Computed values

Pb3 Yb1 (Pm3̄m, cubic), (111) face, d_slab = 5.6 Å
functional: HISS+SOC
remark: doubtful
density of electronic states g(E) within roughly 0.2 eV on either side of the Fermi level: 0.479 states/eV per atom

WC-type niobium mononitride, platinum substituting for niobium (Pt_Nb), 1-in-18 replacement
functional: PBEsol
energy of substitution: 4.66 eV

Cs2BaCdHgS4 (Cm)
functional: r²SCAN
volume: 32.5 Å³/atom

In2 Mg1 O6 Sn1 (R3, rhombohedral)
functional: HSE06
electron band mass: 0.25 m_e

Ag1 Gd1 Mg1 (P6̄2m, hexagonal), (101̄0) face, d_slab = 13.2 Å
functional: r²SCAN
remark: not the ground state
γ_surf: 1.12 J/m^2

B2 Ir5 Mg2 Ti1 (P4/mbm, tetragonal), carbon substituting for boron (C_B), 1-in-8 replacement
functional: HSE06
density of electronic states g(E) within roughly 0.4 eV on either side of the Fermi level: 0.144 states/eV per atom

HfAuIn (P-6m2), Ge substituting for In, 1 in 12
functional: r²SCAN
energy of substitution: -0.17 eV

CoPd5 (R32), Fe substituting for Co, 1 in 4
functional: HSE06
density of electronic states g(E) within roughly 0.4 eV on either side of the Fermi level: 0.593 states/eV per atom
spin polarisation near the Fermi level: -46.13 %
net spin magnetisation per cell: 15.78 Bohr magnetons
largest atomic spin magnetic moment: 3.866 Bohr magnetons

Ba2 O2 Se1 Te1 Zn2 (P3m1, trigonal), nitrogen substituting for selenium (N_Se), 1-in-4 replacement
functional: HLE16
computed widest gap in the density of states around EF: 3.118 eV
computed E_LUMO − E_HOMO: 0.000 eV

Rh1 S2 Te1 (R3̄m, rhombohedral), (112̄0) face, d_slab = 8.8 Å
functional: PBEsol
γ_surf: 0.71 J/m^2

Ag1 Al7 Ca2 (P4mm, tetragonal), neutral carbon in an interstitial position (Cᵢ), relative to the pure elements, supercell of 40 atoms
functional: HSE06
remark: doubtful: it includes the strain energy of another functional's geometry
E_form: 2.57 eV

Co3 Ge1 Y2 (P6₃/mmc, hexagonal), (101̄0) face, d_slab = 4.5 Å
functional: HSE06
remark: doubtful
workfunction: 2.83 eV

zinc(II) sulfide (P3m1, trigonal), arsenic substituting for zinc (As_Zn) (site 1 of 8), 1-in-24 replacement
functional: r²SCAN
net spin magnetisation per cell: 1 Bohr magnetons
largest atomic spin magnetic moment: 0.362 Bohr magnetons

Al1 Ni1 Zr1 (P6̄2m, hexagonal), hafnium substituting for zirconium (Hf_Zr), 1-in-9 replacement
functional: PET-OMAD-S (machine-learned potential)
energy of substitution: 0.03 eV

Al1 In1 Pt4 Y2 (P3̄m1, trigonal), (101̄0) face, d_slab = 11.5 Å
functional: r²SCAN
density of electronic states g(E) within roughly 0.2 eV on either side of the Fermi level: 0.490 states/eV per atom

Ba3 Nb2 O9 Sc1 (P3̄m1, trigonal), neutral oxygen-site vacancy (V_O) (next to 1 Nb and 1 Sc), supercell of 30 atoms
functional: HISS
density of electronic states g(E) within roughly 0.4 eV on either side of the Fermi level: 0.215 states/eV per atom

dinickel boride (I4/mcm, tetragonal), cadmium substituting for nickel (Cd_Ni), 1-in-16 replacement
functional: HSE06
energy of substitution: 1.83 eV

Ba2NiF6 (P-3m1), (10-10) surface, 9.9 Å film
functional: PBEsol
VBM depth below vacuum: 3.62 eV

Cl6 K2 Mn1 Na1 (I4/m, tetragonal), neutral interstitial chlorine (Clᵢ), supercell of 30 atoms
functional: r2SCAN+rVV10
largest atomic spin magnetic moment: 3.734 Bohr magnetons

Cu1 Ga1 Hf1 Pd1 (F4̄3m, cubic), (110) face, d_slab = 6.6 Å
functional: PBEsol
γ_surf: 1.76 J/m^2

Ag1 Cd1 Ga1 Te3 (Cm, monoclinic)
functional: r2SCAN+D3(BJ)
remark: doubtful
hole effective mass mh* harmonically averaged over directions: 0.141 m_e

Cd3 Hg3 S5 Te1 (P3m1, trigonal), neutral interstitial tellurium (Teᵢ), supercell of 36 atoms
functional: HSE06
computed widest gap in the density of states around EF: 0.478 eV
computed E_LUMO − E_HOMO: 0.478 eV

Co1 P1 Ta4 (P4/mcc, tetragonal), neutral cobalt-site vacancy (V_Co), relative to the pure elements, supercell of 24 atoms
functional: r²SCAN
E_form: 3.11 eV

Mo1 Nb2 Se6 (C2/m, monoclinic), nanosheet, 1 layer thick
functional: r2SCAN+D3(BJ)
computed E_gap: 0.00 eV